Simulation summary

the aqueous cleavage of the Si-Si bond of SiH3-SiH3 (a cluster model of silicon) by F⁻, 2 further explicit waters, etchant at 1 mol/L, associative path by ωB97M-V/SMD//B3LYP-D4 (remark: this method missed its lab check; the change with temperature is unreliable; rough, as its top isn't a saddle) -> Gibbs free energy of activation ΔG‡ at 80 °C for the greatest climb from the reactants or any previously reached minimum 78.4 kJ/mol, log10(k_Eyring/s⁻¹) per bond at 80 °C with 1 mol/L etchant 1.3
corundum (alumina), C_O-Hᵢ associate, μ_tot(q = +1) = 0 μB, μ_tot(q = 0) = 1 μB by DD-r²SCAN + one-dimensional multiphonon theory with HSE06 coupling (remark: a lower electronic state was found; one vibration describes it poorly; from an extrapolated curve; other routes probably dominate; depends on where the coupling is taken; such values missed their lab check badly, and real capture can be far faster) -> direct non-radiative multiphonon capture cross-section for electrons at 300 K, defect initially in charge state +1 8.4e-19 cm²
hydroxylated SnO₂(110) surface of rutile carrying 4.7 terminal plus 4.7 bridging OH per nm², S atom (in CH3O3S; bonded to 3 O and C; accepting an H bond from O) of the adsorbed product of the step OH* + MeSO3H → O3SMe* + H2O, surface coverage 0.78 nm⁻² by r²SCAN+rVV10 (remark: the product may have lower forms) -> minimum S–O bond length 1.44 Å, max. S-O bond distance 1.50 Å, sulfur–carbon bond length 1.76 Å, hydrogen-bond distance to the H of the donor O–H group 2.67 Å, Δz above the uppermost heavy atom of the adsorbate-free surface 1.4 Å
MoC (P-6m2), Pd migration by the vacancy mechanism, on C's site, paired with a vacancy of C by PBEsol on r²SCAN geometries (remark: the same calculation in r2SCAN missed its lab check; an upper bound) -> activation energy of diffusion at a fixed vacancy concentration 2.09 eV